crystal & case & method & result \\
\hline
polar Pca2₁ Hf$_{0.5}$Zr$_{0.5}$O$_2$ with cation-site fractions of 6.25% Y and 6.25% P & zero pressure, single Hf$_{14}$Zr$_{14}$Y$_2$P$_2$O$_{64}$ SQS realization, uniform (no nucleation or domain walls) switching via Pbcm with through-plane O displacement past the cations & r2SCAN+rVV10 & cell volume per cation at the saddle point 33.12 Å³; calculated E$_{gap}$ (at the transition state) 4.1 eV \\
polar orthorhombic (Pca21) HfO2 with Se on 3.12% of the anion sites & stress-free, Hf32O62Se2 cell, uniform polarization reversal with oxygen crossing the cation planes, through Pbcm & r2SCAN+rVV10 & cell volume per cation at the saddle point 33.37 Å³; calculated E$_{gap}$ (at the transition state) 2.7 eV \\
polar orthorhombic (Pca21) Hf0.5Zr0.5O2 with Al on 6.25% of the cation sites and F on 3.12% of the anion sites & stress-free, one quasi-random Hf15Zr15Al2O62F2 cell, lowest unconstrained path found for polarization reversal in 32 formula units & r2SCAN+rVV10 & cell volume per cation at the saddle point 33.47 Å³; calculated E$_{gap}$ (at the transition state) 4.5 eV \\
w-ZnO:Co with Co at 4.17% of cation sites & stress-free, single Zn$_{46}$Co$_2$O$_{48}$ special quasirandom structure, collective polarization reversal through the hexagonal-BN-like intermediate & r2SCAN+rVV10 & cell volume per cation at the saddle point 22.39 Å³; c/a ratio at the transition state 1.301 \\
zinc blende AlN co-doped with 25% Mg and 12.5% V on the cation sites & σ = 0, single SQS configuration, Al$_{30}$Mg$_{12}$V$_6$N$_{48}$ & r2SCAN+rVV10 & V/N$_{cation}$ 22.11 Å³ \\
polar orthorhombic (Pca21) ZrO$_2$ with V on 6.25% of the cation sites and N on 3.12% of the anion sites & zero pressure, single Zr$_{30}$V$_2$O$_{62}$N$_2$ SQS realization, uniform (no nucleation or domain walls) switching via Pbcm with through-plane O displacement past the cations & r2SCAN+rVV10 & cell volume per cation at the saddle point 32.82 Å³; calculated E$_{gap}$ (at the transition state) 2.5 eV \\